Calculated properties

| formula | space group | system | functional | result |
|---|---|---|---|---|
| V2Mo7 | P-3m1, #164 | neutral nitrogen interstitial defect (N_i), 36-atom supercell | EV93 | density of states within about 0.4 eV of the Fermi level 0.596 states/eV per atom |
| SrPdAgGe2 | I-4m2 | In substituting for Pd, 1 in 5 | HSE12 | density of states within about 0.4 eV of the Fermi level 0.303 states/eV per atom |
| Au5Ag4In6 | Cm, #8 | - | HSE | density of states within about 0.4 eV of the Fermi level 0.318 states/eV per atom |
| CaMg5Ga2 | Immm, #71 | germanium substitutional on gallium (Ge_Ga), 1 in every 6 substituted | r²SCAN | density of states within about 0.4 eV of the Fermi level 0.341 states/eV per atom |
| HfCu2 | P6/mmm, #191 | silver substitutional on copper (Ag_Cu), 1 in every 24 substituted | LDA | density of states within about 0.4 eV of the Fermi level 0.541 states/eV per atom |
| Hf3FeRh2 | P4/mmm, #123 | gold substitutional on rhodium (Au_Rh), 1 in every 8 substituted | r²SCAN | density of states within about 0.4 eV of the Fermi level 0.668 states/eV per atom; spin polarisation near the Fermi level 8.68 %; net spin moment of the cell 3.755 μB; largest spin moment on one atom 1.757 μB |
| TiMo3S5Se3 | Cm, #8 | antimony substitutional on selenium (Sb_Se) (site 2 of 3), 1 in every 6 substituted | r²SCAN | density of states within about 0.4 eV of the Fermi level 0.485 states/eV per atom |
| La2BiO2 | I4/mmm | - | LDA (VWN) | density of states within about 0.4 eV of the Fermi level 0.167 states/eV per atom |
| gadolinium nickelate (GdNiO3) | R-3c, #167 | - | v2-sregTM | density of states within about 0.4 eV of the Fermi level 0.154 states/eV per atom; spin polarisation near the Fermi level 49.32 %; largest spin moment on one atom 6.799 μB |
| L12-ordered CoPt3 | - | aluminum substitutional on cobalt (Al_Co), 1 in every 8 substituted | GGA-PBEsol | density of states within about 0.4 eV of the Fermi level 1.268 states/eV per atom; spin polarisation near the Fermi level -41.59 %; net spin moment of the cell 18.99 μB; largest spin moment on one atom 1.914 μB |
| LiScRu2O6 | Pmc2_1, #26 | - | r²SCAN | density of states within about 0.4 eV of the Fermi level 0.641 states/eV per atom |
| Ta3Si4 | I4/mmm | - | LDA | density of states within about 0.4 eV of the Fermi level 0.441 states/eV per atom |